DFT results

1. copper germanium telluride (P31m): PET-OMat-S (machine-learned potential) elastic tensor component C44 12.08 GPa, Voigt-Reuss-Hill Poisson ratio ν_VRH 0.392, longitudinal wave velocity of the polycrystalline aggregate 3.269 km s⁻¹, polycrystalline transverse sound velocity 1.376 km s⁻¹, θ_D from elastic constants 153.0 K
2. Zr2PtPdAl2 intermetallic (P-6m2): PET-OMAD-S (machine-learned potential) elastic tensor component C44 40.25 GPa, Voigt-Reuss-Hill Poisson ratio ν_VRH 0.342, longitudinal wave velocity of the polycrystalline aggregate 4.738 km s⁻¹, polycrystalline transverse sound velocity 2.319 km s⁻¹, θ_D from elastic constants 302.7 K
3. Ni3In2Sn intermetallic (P6/mmm): SevenNet-0 (machine-learned potential) elastic tensor component C44 22.93 GPa, Voigt-Reuss-Hill Poisson ratio ν_VRH 0.393, longitudinal wave velocity of the polycrystalline aggregate 4.212 km s⁻¹, polycrystalline transverse sound velocity 1.766 km s⁻¹, θ_D from elastic constants 228.9 K
4. Y2PtAg (Fm-3m): DFT (PBEsol) elastic tensor component C44 36.73 GPa, Voigt-Reuss-Hill Poisson ratio ν_VRH 0.347, longitudinal wave velocity of the polycrystalline aggregate 3.941 km s⁻¹, polycrystalline transverse sound velocity 1.906 km s⁻¹, θ_D from elastic constants 229.3 K